Computed values

We ran PET-OMAD-S (machine-learned potential) on Al₃As₃Ga₄Sb₄ (R3m, no. 160) and found that its compression modulus is 54 GPa.
We ran DD-r²SCANH on Ca2AlAsO6 (Fm-3m) (on the lattice of Sr2AlAsO6) and found that its calculated band-gap energy is 4.61 eV.
We ran HSE06 on AgCdNaS₄Sn (I-4, no. 82) (on the lattice of NaAgZnSnS4) and found that its calculated band-gap energy is 2.16 eV.
When ordered Cd₀.₂Hg₀.₈Te (I-4, no. 82) is calculated with PET-OMAD-S (machine-learned potential), the volume per atom is 34.6 A^3/atom.
When SrMgZnN2 (I4mm) is calculated with optB86b-vdW, the volume per atom is 16.2 A^3/atom.
When GeS₂ (I-42d, no. 122) is calculated with DD-RSH-CAM, the calculated Eg (direct) is 4.386 eV.
When CsRbLi2S2 (P4mm) is calculated with SG4, the ΘD (elastic) is 238.1 K.
When AlIn₂La (P4/mmm, no. 123) is calculated with PBEsol, the volume per atom is 24.6 A^3/atom.
We ran PBEsol on SbSiV (P4/nmm, no. 129) and found that its lowest ω_opt(Γ) (< 0 if imaginary) is 128.1 cm⁻¹.
When CeFeGe₃ (I4mm, no. 107) (+1% uniaxial strain along [001]) is calculated with r2SCAN (remark: doubtful: the average over energy may be far from the value at the Fermi level itself, and can even change the other way), the electronic DOS in a window of about ±0.2 eV centered on the Fermi energy is 0.856 states/eV per atom.
When Hf2RuNi (P4/mmm) is calculated with PBEsol, the directionally averaged resistivity–mean free path product is 9.620 10⁻¹⁶ Ω m², the product of resistivity and electron mean free path in the ab plane is 11.31 10⁻¹⁶ Ω m², the ρ0λ along c is 7.406 10⁻¹⁶ Ω m², the Voigt-Reuss-Hill Poisson ratio ν_VRH is 0.332, the longitudinal sound velocity vl (polycrystalline) is 4.564 km s⁻¹ and the S-wave velocity of the polycrystalline material is 2.290 km s⁻¹.
We ran mBJ on BeH₂ (I-42d, no. 122) (-3.6% uniaxial strain along [100]) and found that its calculated Eg (direct) is 7.738 eV.